Computed values

Cd3SSeTe [P3m1, #156], (11-20) face, 4.4 Å thick film by PBE+D3(BJ) (remark: doubtful: it includes the strain energy of another functional's geometry) → surface energy 0.42 J/m²
AgCuAl [Imm2], (010) surface, 6.3 Å film by PBE (remark: doubtful: it includes the strain energy of another functional's geometry) → surface energy 1.43 J/m²
TiFeSb4 [I422, #97], (100) face, 13.3 Å thick film by PBE → surface energy 0.56 J/m²
BeCdZnSe3 [P3m1, #156], (11-20) face, 4.0 Å thick film by PET-OMAD-S+D3(BJ) (machine-learned potential) → surface energy 0.50 J/m²